Computed values

RPBE ΔSCF on r2SCAN+rVV10 geometries run on pristine copper (111) substrate, surface Cu atom (bonded to 9 Cu, and to Sc of the adsorbate; level with the adsorbate-free surface's top heavy atom) beside intact adsorbed ScCp3, at a coverage of 1.14/nm² (remark: its lab check passed, but had no case like this; partly dissociated, with a bond stretched by over 18%) finished: Cu 2p3/2 binding energy (referenced to the Fermi level, calibrated to one measured line) = 932.65 eV, Cu 2p3/2 CLS relative to the substrate component = -0.16 eV